{"compound": "Ga1 Ir2 Y2", "space_group": "C2/c, no. 15", "method": "r²SCAN", "atomic volume [Å3/atom]": 20.3}